Q: What does r2SCAN+rVV10 give for Ta₂ZrO₇ (Cm)?
A: The heat of formation is -3.27 eV per atom.

Q: What does r2SCAN+rVV10 give for Co₄Mo₃MgGe₄ (I4̄2m)?
A: The heat of formation is -0.19 eV per atom.

Q: What does r2SCAN+rVV10 give for Zr₃PbO₂ (P4̄m2)?
A: The heat of formation is -2.02 eV per atom.

Q: What does DFT-r2SCAN give for Mg4SnB2 (Amm2)?
A: The heat of formation is -0.13 eV per atom.